DFT results

We ran r2SCAN+rVV10 on YbPo in Fm-3m and found that its Yb 5d PDOS at E_F (states/eV/Yb atom) is 0.030, its Yb 4f PDOS at E_F (states/eV/Yb atom) is 0.51 and its Po 6p PDOS at E_F (states/eV/Po atom) is 0.019.
We ran DFT-r2SCAN on Zr5Ga6 in Cmmm and found that its Zr 4d PDOS at E_F (states/eV/Zr atom) is 0.92, its Ga 4s PDOS at E_F (states/eV/Ga atom) is 0.005 and its Ga 4p PDOS at E_F (states/eV/Ga atom) is 0.14.
When Ag5V12O32 in Cm is calculated with r2SCAN+U, the Ag 4d PDOS at E_F (states/eV/Ag atom) is 0.004, the V 3d PDOS at E_F (states/eV/V atom) is 0.21 and the O 2p PDOS at E_F (states/eV/O atom) is 0.010.
We ran DFT-r2SCAN on La14Co3Pt6 in P3m1 and found that its La 5d PDOS at E_F (states/eV/La atom) is 1.04, its La 4f PDOS at E_F (states/eV/La atom) is 0.10, its Co 3d PDOS at E_F (states/eV/Co atom) is 0.47 and its Pt 5d PDOS at E_F (states/eV/Pt atom) is 0.11.
We ran DFT-r2SCAN on Sc2MgRh4In in R-3m and found that its Sc 3d PDOS at E_F (states/eV/Sc atom) is 0.32, its Rh 4d PDOS at E_F (states/eV/Rh atom) is 0.25, its In 5s PDOS at E_F (states/eV/In atom) is 0.065 and its In 5p PDOS at E_F (states/eV/In atom) is 0.37.
We ran DFT-r2SCAN on Y4RuAu3 in P4/mmm and found that its Y 4d PDOS at E_F (states/eV/Y atom) is 0.62, its Ru 4d PDOS at E_F (states/eV/Ru atom) is 0.45 and its Au 5d PDOS at E_F (states/eV/Au atom) is 0.096.
When TaNb6Al in Pm-3 is calculated with DFT-r2SCAN, the Ta 5d PDOS at E_F (states/eV/Ta atom) is 0.76, the Nb 4d PDOS at E_F (states/eV/Nb atom) is 0.87 and the Al 3p PDOS at E_F (states/eV/Al atom) is 0.17.
When Ta2NbZn in P21/m is calculated with DFT-r2SCAN, the Ta 5d PDOS at E_F (states/eV/Ta atom) is 0.88, the Nb 4d PDOS at E_F (states/eV/Nb atom) is 1.03 and the Zn 3d PDOS at E_F (states/eV/Zn atom) is 0.023.
When La2Rh4Ge3 in Cmce is calculated with DFT-r2SCAN, the La 5d PDOS at E_F (states/eV/La atom) is 0.41, the La 4f PDOS at E_F (states/eV/La atom) is 0.061, the Rh 4d PDOS at E_F (states/eV/Rh atom) is 0.39, the Ge 4s PDOS at E_F (states/eV/Ge atom) is 0.030 and the Ge 4p PDOS at E_F (states/eV/Ge atom) is 0.32.
When YMg5Pd in Cmcm is calculated with DFT-r2SCAN, the Y 4d PDOS at E_F (states/eV/Y atom) is 0.94 and the Pd 4d PDOS at E_F (states/eV/Pd atom) is 0.095.
We ran DFT-r2SCAN on La2RuCu in Amm2 and found that its La 5d PDOS at E_F (states/eV/La atom) is 0.71, its La 4f PDOS at E_F (states/eV/La atom) is 0.075, its Ru 4d PDOS at E_F (states/eV/Ru atom) is 0.47 and its Cu 3d PDOS at E_F (states/eV/Cu atom) is 0.057.
When Pd3Ag2Ga in Cmmm is calculated with DFT-r2SCAN, the Pd 4d PDOS at E_F (states/eV/Pd atom) is 0.18, the Ag 4d PDOS at E_F (states/eV/Ag atom) is 0.055, the Ga 4s PDOS at E_F (states/eV/Ga atom) is 0.056 and the Ga 4p PDOS at E_F (states/eV/Ga atom) is 0.37.
When LaHfSn3 in P63/mmc is calculated with DFT-r2SCAN, the La 5d PDOS at E_F (states/eV/La atom) is 0.21, the La 4f PDOS at E_F (states/eV/La atom) is 0.095, the Hf 5d PDOS at E_F (states/eV/Hf atom) is 0.41, the Sn 5s PDOS at E_F (states/eV/Sn atom) is 0.023 and the Sn 5p PDOS at E_F (states/eV/Sn atom) is 0.13.
When VW6Cr in Cmmm is calculated with DFT-r2SCAN, the V 3d PDOS at E_F (states/eV/V atom) is 0.64, the W 5d PDOS at E_F (states/eV/W atom) is 0.27 and the Cr 3d PDOS at E_F (states/eV/Cr atom) is 0.64.
When ScPd5Au2 in Pbam is calculated with DFT-r2SCAN, the Sc 3d PDOS at E_F (states/eV/Sc atom) is 0.19, the Pd 4d PDOS at E_F (states/eV/Pd atom) is 0.22 and the Au 5d PDOS at E_F (states/eV/Au atom) is 0.063.
We ran DFT-r2SCAN on Ba3Pt2Ag4 in C2/m and found that its Ba 5d PDOS at E_F (states/eV/Ba atom) is 0.38, its Pt 5d PDOS at E_F (states/eV/Pt atom) is 0.18 and its Ag 4d PDOS at E_F (states/eV/Ag atom) is 0.035.